DFT-PBEsol predicts that HfLa2MgO6 (space group #148) has a cell volume per atom of 13 A^3/atom. hybrid DFT (HSE06) gives HgAg2SiSe3Te (space group #8) (+1.5% biaxial strain in the (010) plane) a maximum first-shell bond length around selenium of 2.757 Å and a strain perpendicular to the (010) plane of -1.441 %. DFT-PBEsol predicts that Tl2NbSCl5 (space group I4mm) has a cell volume per atom of 26 A^3/atom. DFT (r2SCAN) gives Al2Si2O7 (space group #227) (on the lattice of Sc2Si2O7) (remark: without LO-TO splitting) a highest Γ-point phonon frequency of 875 cm-1. PET-OMAD-S (machine-learned potential) gives Sc3InAl2N6 (space group Amm2) (+2.4% uniaxial strain along [010], other dimensions held) a strain energy of 6.028 meV atom⁻¹ and a uniaxial normal stress (compression negative) of 7.185 GPa. hybrid DFT (HSE06) predicts that AgAu (space group #141) (started as Fddd) has a calculated E_gap of 0.0 eV. GFN1-xTB (tight binding) predicts that Bi4SeSTe4 (space group #12) (C2/m order with 100% unlike pairs) has a cell volume per atom of 28 A^3/atom. rev-vdW-DF2 predicts that Ga7InSe7S (space group #156) (+2% biaxial strain in the (0001) plane) has a strain energy of 5.847 meV atom⁻¹ and a mean in-plane stress σ∥ (positive = tensile) of 1.896 GPa. DFT-PBEsol predicts that ZnGeAs2 (zinc germanium diarsenide) (space group #160) has a calculated E_gap of 0.0 eV. Measurements on ZnGeAs2 (chalcopyrite, I-42d) find a band gap of 1.15 eV (at Γ). TASK predicts that RhPtCuAl6 (space group P4mm) has a mean density of states in a window of roughly ±0.2 eV centred on EF of 0.372 states/eV per atom. DFT-PBEsol predicts that Mg3Cd2ZnO6 (space group P3m1) has a Hill-averaged shear modulus GH of 29.23 GPa, a Hill-averaged Young's modulus of 80.81 GPa, an elastic tensor component C11 of 153.8 GPa, an elastic tensor component C12 of 90.03 GPa and an elastic tensor component C13 of 93.19 GPa. hybrid DFT (HSE06) predicts that Cd2PdK2Cl8 (space group #12) (remark: doubtful) has an electron effective mass m* of 2.59 m₀.